Simulation summary

With r²SCAN with the coupling to phonons, we obtain for V₄CP₃ (No. 194) (spin-orbit: if heavy) a Sommerfeld coefficient γ in r2SCAN, with any correction for spin-orbit coupling of 9.62 mJ/(mol K²).

With HSE06, we obtain for MgZn₄O₅ (No. 4) a calculated band gap of 3.06 eV. Measurements on Zn0.8Mg0.2O (alloy, wurtzite, P63mc) find an optical gap of 3.75 eV (film, 300 K, nominal composition, Mg fraction 0.1725 by EDX, Tauc plot of absorption).